Calculated properties

hybrid DFT (HSE06) predicts that AlZnAsSe [R3m, No. 160] (carriers: electrons) has a HSE06 minimum same-k energy spacing from the lowest conduction band to the next near the conduction band minimum (up to 5 eV) of 0.83 eV.

hybrid DFT (HSE06) predicts that GaScN2 [Pmc2_1, No. 26] has a computed E_g^dir of 3.76 eV, a crystal density of 4.64 g/cm^3 and a decomposition energy (negative if stable) of 197 meV per atom.